Calculated properties

With r2SCAN meta-GGA, we obtain for Pt4SeS3(011) (P2) an E_surf of 1.08 J m⁻².
Calculations on the (11-22) surface of MgMnGe3O8 (P63mc) with r2SCAN+U (remark: may be polar) yield an E_surf of 1.06 J m⁻².
With r2SCAN meta-GGA, we obtain for NbTiHgLiO6(011) (Pc) an E_surf of 0.90 J m⁻².
With r2SCAN+rVV10, we obtain for Al7Ga2As9(10-10) (P63cm) an E_surf of 0.90 J m⁻².
With r2SCAN+rVV10, we obtain for carbon diselenide(113) (Cmce) an E_surf of 0.13 J m⁻².
Calculations on a (061)-oriented surface of lepidocrocite (ferric oxyhydroxide) (Cmc21) with r2SCAN+U+rVV10 (remark: may be polar) yield an E_surf of 0.87 J m⁻². Experimentally, FeO(OH) (lepidocrocite (γ), Cmcm) has a mean surface energy of 0.62 J/m² (surface enthalpy, unhydrated surface).
With DFT-LDA, we obtain for Ru4PrB4(100) (P42/n) an E_surf of 2.59 J m⁻².
Calculations on ReCa3N3(001) (Cmcm) with r2SCAN meta-GGA yield an E_surf of 0.87 J m⁻².